DFT results

DFT-PBE gives Cd8PdV3 [P4/mmm] (remark: not the ground state) a mass density of 8.258 g/cm³, a ⟨dNN⟩ of 2.975 Å, an a-axis lattice constant of 4.280 Å, a c of 12.72 Å and a mean distance between the cadmium site and the 12 closest atoms of 3.025 Å.
DFT-PBE predicts that ordered ZnS0.5Se0.5 [P3m1] (P3m1-type order, 38% pairs of dissimilar atoms) has a mass density of 4.590 g/cm³, a ⟨dNN⟩ of 2.394 Å, an a-axis lattice constant of 3.950 Å and a c of 25.89 Å.
DFT-PBE gives SrAl2SnO6 [Imm2] a mass density of 5.455 g/cm³, a ⟨dNN⟩ of 1.968 Å, an a-axis lattice constant of 5.478 Å, a unit-cell edge length b of 7.576 Å, a c of 5.227 Å and a mean distance between the tin site and the 5 closest atoms of 2.117 Å.
DFT-PBEsol predicts that Pd2Ag2Au [Aea2] has a mass density of 11.84 g/cm³, a ⟨dNN⟩ of 2.642 Å, an a-axis lattice constant of 7.933 Å, a unit-cell edge length b of 4.674 Å, a c of 9.464 Å and a mean distance between the palladium site and the 10 closest atoms of 2.748 Å.
DFT-PBE gives SrSnZr2O6 [P4/mmm] a mass density of 5.535 g/cm³, a ⟨dNN⟩ of 2.257 Å, an a-axis lattice constant of 4.173 Å, a c of 8.352 Å and a mean distance between the strontium site and the 12 closest atoms of 2.930 Å.
DFT-PBEsol gives Mn2RuPtAs2 [Pmn21] a mass density of 10.62 g/cm³, a ⟨dNN⟩ of 2.430 Å, an a-axis lattice constant of 3.796 Å, a unit-cell edge length b of 6.196 Å, a c of 7.391 Å and a mean distance between the arsenic site and the 9 closest atoms of 2.569 Å.
DFT-r2SCAN gives lithium fluoride (LiF) [Fm-3m] a mass density of 2.735 g/cm³, a ⟨dNN⟩ of 1.989 Å, an a-axis lattice constant of 3.979 Å and a mean distance between the fluorine site and the 6 closest atoms of 1.989 Å. As measured, it has a density of 2.64 g/cm³ (cubic, 298 K) and a = 4.026 Å (cubic, 298 K, asymmetric X-ray film method).
DFT-r2SCAN gives MgCdPbGeO6 [R3] a mass density of 7.349 g/cm³, a ⟨dNN⟩ of 1.982 Å, an a-axis lattice constant of 5.314 Å, a c of 14.21 Å and a mean distance between the lead site and the 6 closest atoms of 2.211 Å.
DFT-PBEsol predicts that Ti2CrMnO6 [R3] (remark: not the ground state) has a mass density of 4.922 g/cm³, a ⟨dNN⟩ of 1.945 Å, an a-axis lattice constant of 5.044 Å, a c of 13.72 Å and a mean distance between the chromium site and the 6 closest atoms of 1.992 Å.
DFT-r2SCAN gives Ca4As2Se [P-6m2] a mass density of 2.494 g/cm³, a ⟨dNN⟩ of 2.804 Å, an a-axis lattice constant of 5.018 Å, a c of 11.88 Å and a d_avg (Ca site to first-shell neighbours) of 2.874 Å.
DFT-PBEsol predicts that Mg3CTe [Pm-3m] (-0.8% biaxial strain in the (001) plane) has a mass density of 4.022 g/cm³, a ⟨dNN⟩ of 2.401 Å, a smallest first-neighbour distance of tellurium of 3.128 Å, a maximum distance from Te to its first-shell neighbors of 3.149 Å and a strain perpendicular to the (001) plane of 0.527 %.
DFT-PBE gives Nb4CN3 [Pmn2_1] a mass density of 8.160 g/cm³, a ⟨dNN⟩ of 2.203 Å, an a-axis lattice constant of 3.013 Å, a unit-cell edge length b of 11.03 Å and a c of 5.212 Å.
DFT-PBE gives Al3CdNi12 [P4/mmm] a mass density of 7.923 g/cm³, a ⟨dNN⟩ of 2.515 Å, an a-axis lattice constant of 3.611 Å, a c of 14.43 Å and a mean distance between the cadmium site and the 12 closest atoms of 2.630 Å.
DFT-PBE predicts that potassium calcium trifluoride (KCaF3) [Pm-3m] has a mass density of 2.512 g/cm³, a ⟨dNN⟩ of 2.426 Å, an a-axis lattice constant of 4.481 Å and a mean distance between the calcium site and the 6 closest atoms of 2.241 Å. In experiments on KCaF3 (Pnma), the density is 2.67 g/cm³ (single crystal, laser host, lightly Yb-doped).
DFT (LDA) predicts that VTiHfN3 [P3m1] has a mass density of 9.275 g/cm³, a ⟨dNN⟩ of 2.101 Å, an a-axis lattice constant of 3.016 Å, a c of 7.256 Å and a mean distance between the vanadium site and the 6 closest atoms of 2.077 Å.
DFT-PBEsol predicts that Sn2GeSi3Sb8 [Pm] has a mass density of 5.349 g/cm³, a ⟨dNN⟩ of 2.650 Å, an a-axis lattice constant of 10.28 Å, a unit-cell edge length b of 3.990 Å, a c of 10.80 Å and a lattice angle β of the conventional cell of 106.5 deg.